Within PET-OMAD-S+D3(BJ) (machine-learned potential), hexagonal Be$_2$LuN$_2$Cl (space group #187) is found to have a lowest Γ-point phonon frequency excluding acoustic modes (imaginary reported as negative) of -69.52 cm^-1.

trigonal Mo$_2$S$_3$Se (space group #156) was studied in PBE+D3(BJ), where its V/N equals 17.8 Å³ per atom.

Within PBEsol, tetragonal Ag$_2$PdPbO$_4$ (space group #119) (pressurized to 1.5 GPa) is found to have a V/N of 13.2 Å³ per atom.

Within PET-OMAD-S (machine-learned potential), WTiSi4 (space group Cmme) is found to have a V/N of 13.6 Å³ per atom.